DFT results

Q: What does scalar-relativistic Hartree-Fock give for an isolated pair of neutral Mo and Rh atoms (lowest electronic state found, relative to the separate atoms) (remark: not checked against measurements)?
A: The interaction energy (1.3 Å apart) is 43.79 eV, the interaction energy (1.4 Å apart) is 27.33 eV, the interaction energy (1.5 Å apart) is 17.48 eV, the interaction energy (1.6 Å apart) is 11.73 eV, the interaction energy (1.8 Å apart) is 6.107 eV and the interaction energy (2 Å apart) is 3.478 eV.

Task: estimate the scalar-relativistic ωB97M-V result for a pair of neutral Cl and Ta atoms in vacuum (pair energy minus the sum of the isolated-atom energies, lowest state found) (remark: not checked against measurements; lacks spin-orbit coupling, which matters here).
Answer: interaction energy (1.6 Å apart) 5.670 eV, interaction energy (1.8 Å apart) -1.004 eV and interaction energy (2 Å apart) -3.597 eV

Task: estimate the scalar-relativistic Hartree-Fock result for an isolated pair of neutral Ni and Ag atoms (lowest electronic state found, relative to the separate atoms) (remark: not checked against measurements).
Answer: interaction energy (0.7 Å apart) 591.5 eV, interaction energy (0.8 Å apart) 352.2 eV, interaction energy (0.9 Å apart) 220.9 eV, interaction energy (1 Å apart) 142.3 eV, interaction energy (1.1 Å apart) 92.57 eV and interaction energy (1.2 Å apart) 60.79 eV

Q: What does scalar-relativistic ωB97M-V give for a pair of neutral Cr and Hg atoms in vacuum (pair energy minus the sum of the isolated-atom energies, lowest state found) (remark: not checked against measurements)?
A: The interaction energy (0.3 Å apart) is 10600.5 eV, the interaction energy (0.35 Å apart) is 7054.0 eV, the interaction energy (0.4 Å apart) is 4804.5 eV, the interaction energy (0.45 Å apart) is 3382.4 eV, the interaction energy (0.5 Å apart) is 2451.1 eV and the interaction energy (0.6 Å apart) is 1347.0 eV.

Q: What does scalar-relativistic PBE0 give for a pair of neutral Ne and Zr atoms in vacuum (pair energy minus the sum of the isolated-atom energies, lowest state found) (remark: not checked against measurements)?
A: The interaction energy (1.8 Å apart) is 2.419 eV, the interaction energy (2 Å apart) is 1.128 eV, the interaction energy (2.2 Å apart) is 0.500 eV, the interaction energy (2.4 Å apart) is 0.241 eV, the interaction energy (2.6 Å apart) is 0.128 eV and the interaction energy (2.8 Å apart) is 0.072 eV.

Q: What does scalar-relativistic MP2 give for a pair of neutral Cl and Zr atoms in vacuum (pair energy minus the sum of the isolated-atom energies, lowest state found) (remark: not checked against measurements)?
A: The interaction energy (0.8 Å apart) is 294.1 eV, the interaction energy (0.9 Å apart) is 190.4 eV, the interaction energy (1 Å apart) is 122.7 eV, the interaction energy (1.1 Å apart) is 79.19 eV, the interaction energy (1.2 Å apart) is 52.16 eV and the interaction energy (1.3 Å apart) is 33.50 eV.

Q: What does scalar-relativistic LDA give for a pair of neutral Al and Au atoms in vacuum (pair energy minus the sum of the isolated-atom energies, lowest state found) (remark: not checked against measurements)?
A: The interaction energy (0.6 Å apart) is 827.9 eV, the interaction energy (0.7 Å apart) is 490.0 eV, the interaction energy (0.8 Å apart) is 302.8 eV, the interaction energy (0.9 Å apart) is 191.2 eV, the interaction energy (1 Å apart) is 120.4 eV and the interaction energy (1.1 Å apart) is 75.37 eV.

Q: What does scalar-relativistic Hartree-Fock give for a pair of neutral K and Sr atoms in vacuum (pair energy minus the sum of the isolated-atom energies, lowest state found) (remark: not checked against measurements)?
A: The interaction energy (2 Å apart) is 7.844 eV, the interaction energy (2.2 Å apart) is 5.038 eV, the interaction energy (2.4 Å apart) is 3.378 eV, the interaction energy (2.6 Å apart) is 2.390 eV, the interaction energy (2.8 Å apart) is 1.749 eV and the interaction energy (3 Å apart) is 1.305 eV.

Task: estimate the scalar-relativistic ωB97M-V result for a pair of neutral N and Lu atoms in vacuum (pair energy minus the sum of the isolated-atom energies, lowest state found) (remark: not checked against measurements).
Answer: interaction energy (0.5 Å apart) 742.4 eV, interaction energy (0.6 Å apart) 409.5 eV, interaction energy (0.7 Å apart) 230.1 eV, interaction energy (0.8 Å apart) 129.2 eV, interaction energy (0.9 Å apart) 72.59 eV and interaction energy (1 Å apart) 40.73 eV

Q: What does scalar-relativistic PBE0 give for a pair of neutral Cl and La atoms in vacuum (pair energy minus the sum of the isolated-atom energies, lowest state found) (remark: not checked against measurements)?
A: The interaction energy (0.25 Å apart) is 9841.9 eV, the interaction energy (0.3 Å apart) is 6439.3 eV, the interaction energy (0.35 Å apart) is 4330.6 eV, the interaction energy (0.4 Å apart) is 3037.2 eV, the interaction energy (0.45 Å apart) is 2206.5 eV and the interaction energy (0.5 Å apart) is 1647.0 eV.

Task: estimate the scalar-relativistic MP2 result for a pair of neutral Rh and Ir atoms in vacuum (pair energy minus the sum of the isolated-atom energies, lowest state found) (remark: not checked against measurements; lacks spin-orbit coupling, which matters here; far from CCSD(T), as second order isn't enough).
Answer: interaction energy (1.5 Å apart) 15.99 eV, interaction energy (1.6 Å apart) 7.360 eV, interaction energy (1.8 Å apart) -0.876 eV and interaction energy (2 Å apart) -3.728 eV

Task: estimate the scalar-relativistic PBE0 result for an isolated pair of neutral Sc and Sn atoms (lowest electronic state found, relative to the separate atoms) (remark: not checked against measurements).
Answer: interaction energy (0.6 Å apart) 1026.8 eV, interaction energy (0.7 Å apart) 595.4 eV, interaction energy (0.8 Å apart) 366.5 eV, interaction energy (0.9 Å apart) 237.3 eV, interaction energy (1 Å apart) 159.0 eV and interaction energy (1.1 Å apart) 108.3 eV